Simulation summary

When an isolated sheet of 3R-TaS2 (1 layer thick) is calculated with PET-MAD-S 1.6 (machine-learned potential) (remark: doubtful: it includes the strain energy of another functional's geometry), the heat of formation is -1.2 eV per atom.
When V_Si[0] in tetragonal CoSi2 (I4/mmm, No. 139) (in-plane strain: -1.2% biaxial, plane: (001), cell size: 24 atoms, μ_Si at the Si-rich limit) is calculated with SCAN (remark: doubtful: it includes the strain energy of another functional's geometry), the defect formation enthalpy ΔH_f is 2.7 eV.